| Compound | Symmetry | Method | Remark | Result |
|---|---|---|---|---|
| Au(AsF6)F | Imma | r²SCAN | - | largest on-site spin moment (sphere-integrated) 0.47 Bohr magnetons; mean spin splitting ⟨ΔE$_{s}$⟩ of the filled bands (topmost 1 eV) 0.009 eV; mean spin-splitting energy over the first 1 eV of the unoccupied bands 0.025 eV |
| CaMgGa | Pmmn, orthorhombic | r²SCAN | - | mean Bader basin volume V$_{Bader}$ of Ca 16.4 Å^3; mean Bader basin volume V$_{Bader}$ of Mg 8.9 Å^3; mean Bader basin volume V$_{Bader}$ of Ga 48.5 Å^3 |
| L21 Cu$_{2}$ZrAl | - | r²SCAN | - | ΔH$_{f}$ -0.39 eV/atom |
| CrSnSe$_{4}$ | C2/m, monoclinic | r2SCAN+rVV10 | - | volume scaling exponent of the magnetic moment 0.45; bulk modulus B 37.3 GPa |
| Bi$_{2}$PdAuO$_{6}$ | P2$_{1}$/c, monoclinic | r²SCAN | - | bulk modulus 91 GPa |
| CsRb$_{2}$EuF$_{6}$ | C2/m, monoclinic | r²SCAN | - | atomic volume 23.1 Å3/atom |
| Ti$_{2}$PdCu$_{2}$ | P4/nmm, tetragonal | r²SCAN | - | Im ε$_{inter}$ at ħω = 3 eV 16; Im ε$_{inter}$ at ħω = 5 eV 9.2 |
| SrInI$_{2}$Br | Cmcm, orthorhombic | r2SCAN+rVV10 | - | ΔH$_{f}$ -1.48 eV/atom |
| V$_{5}$Mo$_{6}$Al | Cmmm, orthorhombic | r²SCAN | - | atomic volume 14.6 Å3/atom |
| Pd$_{4}$Pt$_{3}$P$_{2}$ | P$\bar{1}$, triclinic | r²SCAN | - | unscreened free-electron (Drude) plasma energy 3.08 eV; minimum unscreened plasma energy over polarizations 2.81 eV; lowest volume plasmon energy E$_{p}$ 18.74 eV; −ε$_{1}$/ε$_{2}$ at 633 nm 0.14; α$_{s}$ (opaque sample) 42 %; visible light transmission (VLT) through a 10 nm film 26 % |
| FeOF | P21/c | r2SCAN+U | - | net spin moment 0.00 μ_B/atom |
| C$_{18}$H$_{15}$N$_{3}$O$_{4}$ | P$\bar{1}$, triclinic | HSE | - | calculated band gap 3.42 eV |
| SrPd$_{2}$S$_{3}$ | P4$_{1}$2$_{1}$2, tetragonal | r²SCAN | elastically unstable | mass density 4.76 g cm⁻³ |
| Ba3AgPuS6 | R-3c | r2SCAN+rVV10 | - | EFG V$_{zz}$ (Ag) -2.07 ×10²¹ V/m²; EFG asymmetry parameter η at the Ag site 0.00; EFG V$_{zz}$ (Ba) -5.56 ×10²¹ V/m²; EFG asymmetry parameter η at the Ba site 0.98; abs(C$_{Q}$) for Ba 31.7 MHz; highest NQR transition frequency for Ba 18.2 MHz |
| Li3NdTm2Se6 | C2/m | r²SCAN | - | electron DOS effective mass 1.2 m_e; N$_{c}$ at 300 K 3.2e+19 cm⁻³; splitting between the lowest and second-lowest conduction bands 0.43 eV; effective mass (holes) 0.77 m_e; valence-band density-of-states effective mass 2.1 m_e; effective valence band density of states (300 K) 7.7e+19 cm⁻³ |
| La$_{3}$NiPd$_{2}$Sn$_{3}$ | P$\bar{6}$2m, hexagonal | r²SCAN | - | elastic tensor component C$_{11}$ 136 GPa; elastic tensor component C$_{12}$ 51.1 GPa; elastic tensor component C$_{13}$ 67.7 GPa; elastic tensor component C$_{33}$ 141 GPa; elastic tensor component C$_{44}$ 47.6 GPa |
| Cs3YSb2 | Ibam | r2SCAN+rVV10 | - | energy offset between the first and second valence bands 0.22 eV |
| Li5MnOF5 | P-6m2 | r2SCAN+U | - | valence-band separation E$_{v1}$ − E$_{v2}$ within the VBM spin channel 0.07 eV |
| Mg$_{2}$IrH$_{5}$ | I4mm, tetragonal | r²SCAN | - | NN Ir–H separation 1.65 Å; NN Mg–H separation 2.28 Å |
| Na$_{2}$RuTeO$_{6}$ | R3, rhombohedral | r²SCAN | - | magnetic ordering (Curie) temperature 33 K; mean-field ordering temperature 67 K; Curie–Weiss temperature 67 K; magnon band width 26 meV |
| MgIn$_{2}$TiO$_{6}$ | R3, rhombohedral | r²SCAN | - | n(O 2p) per atom summed over filled states 5.0; VBM-referenced center of mass of the occupied O 2p partial DOS -1.95 eV |
| ZnSnWO$_{6}$ | P$\bar{3}$1c, trigonal | r2SCAN + spin-orbit coupling | - | r²SCAN bandgap including SOC 2.81 eV |
| SrHfS$_{3}$ (strontium hafnium sulfide) | R$\bar{3}$, rhombohedral | r2SCAN+rVV10 shifted to the HSE06 gap | - | refractive index for 589 nm light polarised normal to the c axis 2.54; n$_{c}$(589 nm) 2.51 |
| Pb$_{2}$SiO$_{4}$ (dilead silicate) | C2/c, monoclinic | r²SCAN | - | mean atoms-in-molecules (AIM) charge on Pb 1.35 e; mean atoms-in-molecules (AIM) charge on Si 3.32 e; mean atoms-in-molecules (AIM) charge on O -1.50 e |